At the HSE06 level, Zr on Si's site next to interstitial Cu in α-quartz SiO2 (P3221) (charge 0, spin 1/2, about C1 symmetry, nucleus: Cu with 3 O at 2.13 to 2.44 Å and 1 Zr at 2.61 Å, part of the defect and with the most spin) (remark: transition-metal guests' couplings missed their lab check; this charge is never the stable one; the orbital term is left out, and may be large) shows an axial hyperfine parameter b of copper-63 (A∥ = a<sub>iso</sub> + 2b) of 27.7 MHz.